DFT results

Crystal  Case  Theory  Remark  +1/0 CTL referenced to the VBM of amorphous InGa3Zn2O8 [eV]
O vacancy near the amorphous HfO2/amorphous InGa3Zn2O8 interface  0.1 Å into the a-HfO2 from interface 2  DFT-HSE06  one site in one model; a metastable level; this method missed its lab check  2.58
V_O complex with 2 N replacing 2 neighboring O, near the a-Al2O3/a-InGa3Zn2O8 interface  0.3 Å into the a-InGa3Zn2O8 from interface 1  HISS  one site in one model; a metastable level in HSE06; the same calculation in HSE06 missed its lab check  2.57